At the scalar-relativistic CCSD(T) level, a pair of neutral La and Hg atoms in vacuum (energies in the center-of-mass system, classical scattering by the repulsive branch of the lowest state identified) (remark: not checked against measurements) shows a momentum-transfer cross section (at 100 eV) of 6.05 Å², a momentum-transfer cross section (at 300 eV) of 3.94 Å², a momentum-transfer cross section (at 1000 eV) of 2.33 Å² and a momentum-transfer cross section (at 3000 eV) of 1.31 Å². At the HSE06 at r2SCAN's lattice level, a pair made of substitutional hafnium on the aluminum site and substitutional carbon on the oxygen site in corundum (Al2O3) (charge +1, C1 symmetry, local vibrational mode: the only one) (remark: its lab check passed, but had no case like this; may lie within the host's longitudinal optical band) shows a harmonic wavenumber of 920 cm-1. At the DFT-LDA level, t-phase (P42/nmc) ZrO2 with 12.5% Si substitution on the cation sublattice in a clustered, adjacent-site configuration (supercell of Zr28Si4O64, σ_ij = 0 for all components) (remark: not checked against measurements; the tetragonal cell is distorted, and is tetragonal only on average) shows a shortest edge of the pseudocubic cell of 4.998 Å, a middle edge of the pseudocubic cell of 5.015 Å and a longest edge of the pseudocubic cell of 5.096 Å. At the rev-vdW-DF2 level, acetone adsorbed on W(110), with half a layer of O in threefold hollows (2×1) (undissociated, 0.88 molecules/nm²) shows a shortest bond from adsorbate O to surface W of 2.18 Å. At the HSE06 on r2SCAN geometries level, an O atom (bonded to 3 In at 2.07 to 2.13 Å) in amorphous 3:1:1 indium-gallium-zinc oxide (undefected host, quenched structure no. 1) (remark: such values missed their lab check; a learned potential made the glass) shows a quadrupole coupling C_Q of ¹⁷O of -3.84 MHz. According to r2SCAN+rVV10, a short-circuited SrRuO3/PbTiO3/SrRuO3 (001) capacitor with a tetragonal P4mm film and RuO2-terminated electrodes (25 cation-containing layers, PbO facing the electrodes, cubic SrRuO3 perovskite strained into registry with the film, atomically abrupt, monodomain) (remark: not checked against measurements; carriers spilled into the film in r2SCAN+rVV10, so barriers and fields reflect a pinned band edge, not the interface) has an out-of-plane polarization in the film's middle as a share of the bulk's of 85 %. According to r2SCAN+rVV10, wurtzite AlN doped with 16.7% In on the cation sites ((0001) film, ε_xx = ε_yy = -2%, single SQS cell (Al40In8N48), single ferroelectric domain) (remark: not checked against measurements) has an elastic constant C11 of 398 GPa, an elastic constant C12 of 163 GPa, an elastic constant C13 of 111 GPa, an elastic constant C33 of 412 GPa and an elastic constant C44 of 97 GPa. According to HISS, oxygen interstitial (O_i) in a-In-Ga-Zn-O with In:Ga:Zn = 2:1:2 (at a site where it rests at charge 0 as a peroxide ion, with O bonded to Ga at 1.88 Å, Zn at 2.01 Å, and O bonded to In at 2.12 Å, Zn at 2.16 Å, In at 2.50 Å, Fermi level at the conduction band minimum, against ½O2) (remark: a learned potential made the glass; not checked against measurements, and a related check on crystals missed; a single hole may be bound too weakly; one site in one model) has a formation energy (charge -1) of 0.25 eV. According to rev-vdW-DF2, H adatom on the Rh(111) surface with an initial SiCl areal density of 7.0 nm⁻² (supercell area of 1.01 nm²) (remark: this method missed its lab check on clean surfaces) has a formation energy (against H2(g)) of -0.47 eV and a change in adsorption energy from the clean surface (positive if weaker) of 0.05 eV. At the transition-state theory with Eckart tunneling on ωB97M-V//ωB97X-D3(BJ) level, gas-phase silyl group transfer between SiBr4 and Si2H6 producing SiH3SiBr3 and SiH3Br (remark: not checked against measurements) shows a log10 of the rate constant in cm³ molecule⁻¹ s⁻¹ (100 °C, high-pressure limit) of -50.2, a log10 of the rate constant in cm³ molecule⁻¹ s⁻¹ (200 °C, high-pressure limit) of -42.6, a log10 of the rate constant in cm³ molecule⁻¹ s⁻¹ (300 °C, high-pressure limit) of -37.5 and a log10 of the rate constant in cm³ molecule⁻¹ s⁻¹ (400 °C, high-pressure limit) of -34.0. At the transition-state theory on optB88-vdW//r2SCAN+rVV10 level, the reaction [C4H10O3P]* + Mo(cht)(CO)3 → [C4H10O3P]Mo(cht)(CO)2* + CO (Mo(cht)(CO)3 = tricarbonyl(cycloheptatriene)molybdenum) at a full inhibitor layer of butylphosphonic acid (bound by BuPO3H2 → PC4H10O3* + ½ H2; 5.9 per nm²), less one molecule per cell, on bare Mo(110) (1.54 nm² cell, gas at 10 Pa) (remark: not checked against measurements; a structure isn't fully relaxed; from a constrained structure, not a true saddle; the reference layer relaxed to a lower form; with estimated vibrations) shows a Arrhenius activation energy of the reaction from the adsorbed state (250 °C) of 4.69 eV, a log10 of the rate constant of the reaction from the adsorbed state in s⁻¹ (250 °C) of -35.5 and a log10 of the reaction probability per collision (250 °C) of -47.3. According to r2SCAN+rVV10, the reaction Si-CH3 + HF → Si-F + CH4 of one molecule with one Si-CH3 bond in OSG (SiCOH) with two methyl groups per three Si atoms (modeled as Si27C18O45H54) (saddle-point configuration for scission of one 1.84 Å bond selected as typical, 3 O and 1 C on the attacked Si, 3 H and 1 Si on the outgoing C, whose other bonds start at 110°, 111° and 111° to it) (remark: the glass is a bond-switching model) has an imaginary wavenumber with the rest of the glass held still of 716 cm-1, a distance from the attacked Si to the leaving C of 2.11 Å, a distance from the attacked Si to the molecule's F of 1.95 Å, a distance from the molecule's F to the transferred H of 1.23 Å and a distance from the leaving C to the transferred H of 1.30 Å.